First-principles data

Compound & Space group & System & Functional & Remark & Result \\
\hline
Cu5Ge(1 0 0) slab & Cmmm, no. 65 & 7.3 Å film & HSE06 & doubtful: it includes the strain energy of another functional's geometry & E_surf 1.26 J/m2 \\
12H-CdI2 & P-3m1, no. 164 & atomically thin sheet, 1 layer & vdW-DF-cx & - & E_vac − E_CBM 3.98 eV \\
Sc2Ir5B2Si & P4/mbm & neutral Sc-on-Ir antisite (4-fold site), 40-atom cell & r2SCAN+SOC & - & electronic density of states near the Fermi level (within about 0.4 eV) 0.265 states/eV per atom \\
La2Ir3PtSn4 & P-4m2 & - & r2SCAN & - & a-axis lattice constant 4.515 angstrom; c-axis lattice parameter 10.86 angstrom \\
Nb3Zn & Pm-3n & neutral C interstitial, 32-atom cell, Zn-rich & HSE06 & doubtful: it includes the strain energy of another functional's geometry & E_f 0.42 eV \\
YSc2Al & P4/mmm, no. 123 & neutral antisite Sc on the Al sublattice, 32-atom cell, from the pure elements & SCAN+rVV10 & doubtful: it includes the strain energy of another functional's geometry & E_f 1.56 eV \\
IrCo4(1 0 1) slab & I4/m, no. 87 & 8.9 Å film & r2SCAN & - & average distance from each atom to its closest neighbor 2.431 angstrom; slab thickness between the outermost nuclei 8.137 angstrom; closest atom–atom distance 2.399 angstrom \\
HfZrPtSe6 & Cm, no. 8 & atomically thin sheet, 1 layer & LDA & - & IP 5.53 eV \\
Pb4SnSe2Te3(0 1 0) slab & Cm, no. 8 & 4.4 Å film & HSE06 & - & E_vac − E_CBM 3.29 eV \\
CuPN2 & I-42d, no. 122 & Sc atom occupying a Cu lattice site, 1 in 8 & PBEsol+SOC & doubtful: the moment doesn't fit the electron count, so bands are partly filled on this k-mesh & net magnetic moment of the simulation cell (spin only) 0.933 μB; maximum site-projected spin moment 0.367 μB; maximum absolute site-resolved orbital moment m_orb 0.003 μB \\
Sr2SiO4 & Fddd & - & HISS & - & electron band mass 0.44 mₑ \\
HfNbRh6 & P4/mmm & neutral Hf-on-Nb antisite, 32-atom cell, from the pure elements & PET-OMat-S (machine-learned potential) & - & E_f -0.91 eV \\